Simulation summary

We ran PET-OMAD-S (machine-learned potential) on AlScN$_{2}$ [R3m, no. 160] ((0001)-plane biaxial strain: +1%) and found that its atomic volume is 12.5 Å³ per atom.